First-principles data

| Compound | Space group | Case | lab value | Functional | Remark | Result |
|---|---|---|---|---|---|---|
| zinc-blende magnesium selenide | F-43m, cubic | - | band gap 4.0 eV (zincblende) | HISS+SOC | - | calculated energy gap 3.93 eV |
| GdKTe4 | P4/nbm, tetragonal | - | - | PBEsol | - | net magnetic moment μ 1.16 Bohr magnetons per atom |
| Al4Ni2CoW | P4/mmm, tetragonal | - | - | PET-OMat-S (machine-learned potential) | doubtful: it relaxed to a cell whose proportions differ from the given one's by over 8% | volume per atom 12.9 Å³/atom |
| In3BP2As2 | Cmm2, orthorhombic | - | - | r2SCAN | - | calculated minimum vertical band gap 0.718 eV |
| Hf6GeAs2 | P-62m | P-62m order with 42% unlike pairs | - | PET-MAD-S 1.6 (machine-learned potential) | - | enthalpy of formation -0.78 eV/atom |
| ordered PbZnS0.5Se1.5 | P3m1, trigonal | - | - | r2SCAN | - | effective mass of electrons 0.42 mₑ |
| Ru5Rh4 | I4/mmm, tetragonal | - | - | PET-OMat-S (machine-learned potential) | - | elastic stiffness c44 221.1 GPa; Poisson's ratio ν_H in the Hill approximation 0.241; longitudinal wave velocity of the polycrystalline aggregate 6.412 km s⁻¹; v_t (polycrystal) 3.743 km s⁻¹; elastic-constant Debye temperature T_D 514.2 K |
| ordered Ba0.5Ca0.5Al2Se2Te2 | C222, orthorhombic | - | - | vdW-DF-C09 | - | enthalpy of formation -1.07 eV/atom |
| ordered In0.4Ga0.6P | Imm2, orthorhombic | biaxially strained by -1.6% in the (100) plane | - | r²SCAN+D4 | - | effective mass of electrons 0.38 mₑ |
| Al5Ru6Si | Cmmm, orthorhombic | - | - | r2SCAN | - | lowest optical phonon frequency at Γ (imaginary shown as negative) 125.6 cm⁻¹ |
| Pt5Ni4Cu | P4/mmm | - | - | LDA | - | net magnetic moment μ 0.14 Bohr magnetons per atom |
| Mo2SnS3Se3 | P3m1, trigonal | - | - | SCAN | - | electronic DOS in a window of about ±0.2 eV centered on the Fermi energy 0.137 states/eV per atom |